DFT (PBEsol) gives MoSi2-type PdZr2 (applied [110]–[001] shear of +4.5%) a wavenumber of the lowest-lying optical phonon at the Brillouin zone centre (negative if imaginary) of 108.7 cm-1.
r2SCAN+D3(BJ)-ATM gives Na2O3Pd (space group C2/m) (remark: doubtful) a hole effective mass (harmonic mean over directions) of 2.059 m_e.
SG4 predicts that Au2CsF8K (space group Imm2) has a formation energy per atom of -1.7 eV per atom.
PET-OMAD-S (machine-learned potential) predicts that B2Bi5Ga3 (space group I-4m2) has a formation energy per atom of 0.4 eV per atom.
hybrid DFT (HSE06) gives Hf3RuN4 (space group Cmmm) (remark: doubtful: the cell's symmetry or starting geometry may have kept it from a lower structure) a formation energy per atom of -1.2 eV per atom.
rVV10 predicts that PtS4Se2Ti2 (space group P3m1) has a formation energy per atom of -1.0 eV per atom.
DFT (PBEsol) gives CuScTi4 (space group P4/mmm) a C33 of 138.1 GPa, a C44 of 57.52 GPa, a Drude plasma energy ħω_p averaged over directions of 3.030 eV, an ωp (basal plane) of 3.232 eV, a c-axis unscreened plasma energy of 2.582 eV and a product of resistivity and electron mean free path, averaged over directions of 14.19 10⁻¹⁶ Ω m².
DFT (r2SCAN) predicts that Rb4ClBr3 (space group Pm-3m) (-2.4% uniaxial strain along [110]) (remark: without LO-TO splitting) has an ω_max(Γ) of 103 cm-1.